Simulation summary

Within optB88-vdW//r²SCAN+rVV10, the reaction MoO2(acac)2 → C10H13MoO6* + H* (by C-H scission, with the H going to the surface's N; MoO2(acac)2 = bis(acetylacetonato)dioxomolybdenum) on bare TaN(100) (cubic, distorted) (1.54 nm² supercell) (remark: r2SCAN+rVV10 missed its lab check on barriers; crowded by its periodic images; its electronic state is in doubt; other bonds change too; the ideal slab's distortion is peculiar to this cell) is found to have a highest barrier measured from an on-path minimum of 1.25 eV.